Formula & Case & Method & Remark & 0 K dissociation energy [eV] \\
\hline
gas-phase dissociation OiPr⁻ → Me2CO + H⁻ & parent molecule: isopropoxyl radical & ωB97M-V//ωB97X-D3(BJ) & not checked against measurements & 1.42 \\
gas-phase reaction Sb(SiH$_{3}$)$_{2}$⁻ → Sb(SiH$_{3}$)⁻ + SiH$_{3}$ & - & ωB97M-V//ωB97X-D3(BJ) & not checked against measurements & 2.78 \\